ZrO$_2$ (polar orthorhombic Pca2₁) doped with Mg on 3.12% of the cation sublattice and charge-balanced by vacancies on 1.56% of O sites, (111) layer under equibiaxial strain of -2%, one Zr$_{31}$MgO$_{63}$ special quasi-random cell, domain-wall-free polarization reversal through the tetragonal phase by DFT (LDA) (remark: not checked against measurements; probably an upper bound) → switching barrier 22.7 meV per formula unit